According to PBE+D3, BiSb3Se4Te2 (Pm) (+1.5% biaxial strain in the (001) plane) has a total energy per atom referenced to zero strain of 3.136 meV per atom and a mean in-plane stress (negative in compression) of 1.098 GPa. At the PBE level, YReRu2Si2 (Cmmm, No. 65) shows an a-axis length of 5.579 angstrom, a b lattice parameter of 9.329 angstrom, a c-axis length of 3.782 angstrom, a ρ_calc of 9.000 g/cm^3 and a mean NN distance of 2.562 angstrom. According to SCAN, WSTe (P-6m2, No. 187) (P3m1 order with 30% unlike pairs) (remark: doubtful: it includes the strain energy of another functional's geometry) has an energy relative to the P-3m1 ordering with 10% unlike pairs of 3.099 meV per atom. According to SevenNet-l3i5+D3(BJ) (machine-learned potential), ordered Hf0.75Ti0.25S2 (P2/m, No. 10) has a K0 of 45 GPa. At the PET-OMat-S (machine-learned potential) level, ordered Ta0.5Nb0.5Se4 (P422, No. 89) shows a frequency of the lowest Γ-point optical mode (negative values denote imaginary frequencies) of 98.26 1/cm. According to PBE, yttrium sesquioxide (P2_1/m, No. 11) (+1.5% biaxial strain in the (010) plane, other dimensions held) has a hole conductivity effective mass (directional harmonic mean) of 1.224 m0. At the WC level, Nb2Mo3Co3 (Amm2, No. 38) shows a density of states N(E) averaged over approximately EF ± 0.2 eV of 1.275 states/eV per atom. At the rev-vdW-DF2 level, PdSe2O5 (C2/c, No. 15) (-3% biaxial strain in the (010) plane) shows a total energy per atom referenced to zero strain of 5.134 meV per atom and a mean in-plane stress (negative in compression) of -1.748 GPa. According to r²SCAN, ideal beta-cristobalite germanium(IV) oxide has a ρ_calc of 2.788 g/cm^3, a mean NN distance of 1.717 angstrom, an a-axis length of 7.929 angstrom and an average distance from the Ge site to its 4 nearest neighbors of 1.717 angstrom. Measurements on GeO2 (phase not stated) find a density of 4.228 g/cm³ (given as specific gravity). At the AM05 level, zirconium(III) nitride (P6_3/mmc, No. 194) (remark: doubtful) shows a Fermi-surface average of vF of 4.778 10⁵ m/s. According to PBE, a nanosheet of ZrSnSe2Te2 has a density of states N(E) averaged over approximately EF ± 0.2 eV of 0.283 states/eV per atom. At the PBEsol level, PtSi3P2 (P1, No. 1) shows a V/N of 17 Å^3/atom.